Calculated properties

According to r²SCAN+rVV10, a-Ga–Ge–Sb–Te (17 at.% Ga, 6 at.% Ge, 27 at.% Sb and 50 at.% Te) (remark: a learned potential made the glass) has a mass density (ρ) of 5.663 g/cc, an elastic modulus (E) of 27.0 GPa, a ⟨CN⟩ of 2.99, a bond length (mean) of 2.764 angstrom and an energy of formation from the elements of -0.0920 eV atom⁻¹.